| formula | symmetry | experiment | theory | net magnetic moment [μB/atom] |
|---|---|---|---|---|
| Fe2GaO4 | Imma | Fe2GaO4 (spinel, Fd-3m): saturation moment per atom = 0.679 μB (quenched) | DFT (PBEsol) | 0.1 |